Calculated properties

Ba₂Pd₃ in Cmce, no. 64
functional: DFT (r2SCAN)
mean interband ε2 from 800 to 2500 nm: 17

Sc₆Pt₅Ge in P2/m, no. 10
functional: DFT (r2SCAN)
states at the Fermi level per eV per atom of its element (Sc 3d): 0.49
states at the Fermi level per eV per atom of its element (Pt 5d): 0.23
states at the Fermi level per eV per atom of its element (Ge 4s): 0.047
states at the Fermi level per eV per atom of its element (Ge 4p): 0.31